Computed values

Y₂CdGa₃Ge(0001) [P-3m1] was studied in RPBE, where its adsorption energy of atomic oxygen at the GGA-RPBE level equals 1.27 eV.

Within RPBE, MnCo₄Ge₆(112) [I-42m] is found to have an adsorption energy of atomic oxygen at the GGA-RPBE level of 0.43 eV, an adsorption energy of atomic nitrogen at the GGA-RPBE level of 0.24 eV and a difference in energy of adsorption (N minus O) at the GGA-RPBE level of -0.19 eV.

The (0001) surface of MgCu3 [R3m] was studied in RPBE, where its adsorption energy of atomic oxygen at the GGA-RPBE level equals 0.21 eV, its CO adsorption energy using the revised PBE functional of Hammer, Hansen and Nørskov equals -0.75 eV and its RPBE adsorption energy difference ΔE_O − ΔE_CO equals 0.96 eV.

Within RPBE, In₈Bi(301) [I4/mmm] (remark: relaxed again to a c axis 7% longer than its try's) is found to have an adsorption energy of atomic oxygen at the GGA-RPBE level of 0.76 eV, a CO adsorption energy using the revised PBE functional of Hammer, Hansen and Nørskov of -0.01 eV and a RPBE adsorption energy difference ΔE_O − ΔE_CO of 0.77 eV.

Ru₂MnSn(010) [Cmcm] was studied in RPBE, where its adsorption energy of atomic oxygen at the GGA-RPBE level equals -0.27 eV, its adsorption energy of atomic nitrogen at the GGA-RPBE level equals -0.68 eV and its difference in energy of adsorption (N minus O) at the GGA-RPBE level equals -0.41 eV.